crystal  space group  theory  lowest optical-branch frequency at the BZ center (negative for an imaginary mode) [cm-1]
cubic Cs2CaMgF6  Fm-3m  PET-MAD-S 1.6 (machine-learned potential)  94.66